DFT results

We ran HSE06 hybrid DFT on a C–F defect pair (C<sub>Si</sub>–F<sub>C</sub>) in 4H-SiC in P6<sub>3</sub>mc, #186 (4H polytype, charge 0, spin 1/2, on the hexagonal site of Si and the quasi-cubic site of C, about Cs symmetry, nucleus: Si with 4 C at 1.89 to 1.93 Å, 3.02 Å from the atom with the most spin, mean of 2 alike) (remark: the isotropic part lacks core polarization) and found that its Fermi-contact hyperfine coupling a for silicon-29 is -21.1 MHz and its silicon-29 dipolar hyperfine coupling constant (A∥ − A<sub>iso</sub>)/2 is -1.64 MHz.